DFT results

trigonal ordered In₀.₅Ga₀.₅S [P-3m1, No. 164], 2D sheet, thickness 1 layer / r²SCAN+D3(BJ) / me*: 0.23 m_0
orthorhombic ordered Sn₀.₅Ge₀.₅Se [Pmc2₁, No. 26], 2D sheet, thickness 1 layer / LDA / me*: 0.23 m_0
monoclinic BiSb₅Se₂Te₇ [Cm, No. 8], 2D sheet, 2 monolayers / rev-vdW-DF2 / me*: 0.10 m_0
CdTeMoO6 [P-421m] / r²SCAN+D3(BJ)-ATM / me*: 1.66 m_0
K4SeTe [R-3m] / PBE / me*: 0.31 m_0
Hf2ZrS3Se3 [Cm] / LDA (remark: doubtful) / me*: 0.47 m_0
ZrCl4 [P2/c] / LDA / me*: 2.21 m_0
2H-MoTe₂ [P6₃/mmc, No. 194], 2D sheet, 3 monolayers / PBE / me*: 0.54 m_0
orthorhombic ordered HfSn₀.₅Ge₀.₅O₄ [Immm, No. 71] / PBE / me*: 0.35 m_0
hexagonal ordered Cs₀.₅Rb₀.₅MgCl₃ [P-6m2, No. 187] / LDA / me*: 0.37 m_0
monoclinic Bi₈O₈TeSe₃ [C2/m, No. 12] / r²SCAN+D4 / me*: 0.18 m_0
cubic ordered Ba₀.₅Sr₀.₅TiO₃ [Fm-3m, No. 225] / PBE / me*: 0.57 m_0
monoclinic SrHfNb₂O₈ [Cm, No. 8] / PBEsol / me*: 1.48 m_0
HfTi2SnO8 [Imm2] / RPBE / me*: 0.71 m_0
rhombohedral ordered Ga₀.₄Al₀.₆As [R3m, No. 160] / LDA / me*: 0.05 m_0
Ga5SbP3As [P1] / optB88-vdW / me*: 0.04 m_0
Sb4S3Se3 [P2/m] / r²SCAN+D3(BJ) / me*: 0.19 m_0
monoclinic ordered Mg₀.₄Zn₀.₂Cd₀.₄O [Cm, No. 8] / LDA / me*: 0.17 m_0
monoclinic MgCd₂S₃ [Cm, No. 8] / PBE+D3(BJ) / me*: 0.18 m_0
monoclinic CdHgBeZnS₄ [Cm, No. 8] / LDA / me*: 0.12 m_0
tetragonal ordered YSc₀.₅Al₀.₅N₂ [I4/mmm, No. 139] / r2SCAN (remark: doubtful) / me*: 0.33 m_0
ordered Sn₀.₇₅Si₀.₂₅SSe, 2D sheet / r2SCAN / me*: 0.30 m_0
Hf2SnSiO8 [Pmm2] / PBE / me*: 0.95 m_0
monoclinic Cd₆Se₃Te₂S [Cm, No. 8] / vdW-DF-C09 / me*: 0.06 m_0
monoclinic La₃YTa₂Nb₂O₁₆ [C2, No. 5] / PBEsol / me*: 2.82 m_0
monoclinic ordered SnPtS₃.₅Se₀.₅ [Cm, No. 8] / PBE+D3(BJ) / me*: 0.45 m_0
ScBiSSeTe, sheet / r2SCAN / me*: 0.42 m_0
cubic Sr₂ZrPbO₆ [Fm-3m, No. 225] / PBEsol / me*: 0.38 m_0
monoclinic As₂Te₃, 2D sheet, thickness 1 layer / PBE+D3(BJ) / me*: 0.11 m_0
2H-WSSe, 2D sheet, 2 monolayers / LDA / me*: 0.58 m_0
CsRbPtCl6 [F-43m] / PBE / me*: 0.92 m_0
monoclinic ordered Sn₀.₂₅Ge₀.₅Si₀.₂₅O₂ [Pm, No. 6] / PBEsol / me*: 0.25 m_0